We ran GGA-PBEsol on a V_Hg^0 center in Li4Na2HgPb [P4/mmm] (32-atom cell, chemical potentials of the pure elements) and found that its defect formation energy is 1.31 eV.
When a Te_Se^0 center (site 3 of 3) in In2Ga2Se3Te [P3m1] (32-atom cell, chemical potentials of the pure elements) is calculated with MACE-MPA-0+D3(BJ) (machine-learned potential), the defect formation energy is 0.41 eV.
We ran optB88-vdW on a neutral Sn interstitial in SnPtSe4 [P-3m1] (24-atom cell, from the pure elements) (remark: doubtful: it includes the strain energy of another functional's geometry) and found that its defect formation energy is 2.12 eV.
We ran r²SCAN on a Li_i^0 center in cubic SnTe (in the tin-rich limit, using a cell of 32 atoms) (remark: doubtful) and found that its defect formation energy is -0.48 eV.
We ran r²SCAN on a V_Mg^0 center (site 2 of 2) in Mg2GeHfO6 [R3] (40-atom cell, chemical potentials of the pure elements) and found that its defect formation energy is 9.50 eV.
When a neutral In-on-Sc antisite in Sc3InN4 [Pm-3m] (32-atom cell, from the pure elements) is calculated with AM05 (remark: doubtful: it includes the strain energy of another functional's geometry), the defect formation energy is 4.55 eV.
We ran r2SCAN+rVV10 on a neutral Sc vacancy in ScCl3 [R-3] (under +1.5% of biaxial strain in the (0001) plane, 32-atom cell, Cl-rich) (remark: doubtful: it includes the strain energy of another functional's geometry) and found that its defect formation energy is 2.31 eV.
We ran r²SCAN on a Pd_i^0 center in Sr2PdO3 [Immm] (30-atom cell, chemical potentials of the pure elements) and found that its defect formation energy is 3.60 eV.
When a V_Mo^0 center (site 2 of 4) in MoSTe [P3m1] (36-atom cell, chemical potentials of the pure elements) is calculated with rev-vdW-DF2, the defect formation energy is 3.77 eV.
When a V_Si^0 center (site 1 of 3) in Ge4Si3C [P3m1] (32-atom cell, chemical potentials of the pure elements) is calculated with PET-OMat-S (machine-learned potential), the defect formation energy is 2.07 eV.
When a V_O^0 center (next to 2 Ge and 1 Sn) in ordered Sn0.5Ge0.5O2 [Pmn21] (24-atom cell, chemical potentials of the pure elements) is calculated with GGA-PBE, the defect formation energy is 4.06 eV.
We ran GGA-PBEsol on a neutral Ge vacancy (site 3 of 3) in Ge3Si7 [P1] (30-atom cell, Ge-rich) (remark: doubtful: it includes the strain energy of another functional's geometry) and found that its defect formation energy is 3.61 eV.
We ran PET-OMat-S (machine-learned potential) on a Pd_Zn^0 center in RuPdZnPb [P4mm] (32-atom cell, chemical potentials of the pure elements) and found that its defect formation energy is 0.63 eV.
We ran GGA-PBEsol on an In_Sc^0 center (site 1 of 2) in YScInN3 [P3m1] (36-atom cell, chemical potentials of the pure elements) and found that its defect formation energy is 4.45 eV.
We ran r²SCAN on a Zn_Pd^0 center (site 2 of 2) in Pd6ZnPb [P4/mmm] (32-atom cell, chemical potentials of the pure elements) and found that its defect formation energy is -0.83 eV.
We ran r²SCAN on a V_N^0 center (next to 5 Mo and 1 Ru) in Mo2RuN3 [Cc] (36-atom cell, chemical potentials of the pure elements) and found that its defect formation energy is 1.60 eV.